HfTaNbN₃ in #156, neutral tantalum vacancy (site 2 of 2), relative to the pure elements, supercell of 48 atoms; r2SCAN; defect formation energy 1.99 eV
Hf3Zr2C2N3 in Cm, neutral Zr vacancy (next to 6 N), 30-atom cell; r2SCAN; mean outward shift of the defect site's first shell of neighbours 0.129 Å; largest shift of a host atom 0.140 Å